Simulation summary

Calculations on Ru(cyclo[CCHCHCHCHCH]) adsorbed on Ru(101̄5) with rev-vdW-DF2 yield a nearest-neighbor distance from adsorbate Ru to surface Ru of 2.47 Å, a nearest surface Ru distance from adsorbate C of 2.15 Å, an intramolecular Ru–C bond length of the adsorbed species of 2.08 Å and a longest C-C bond length in the adsorbate of 1.45 Å.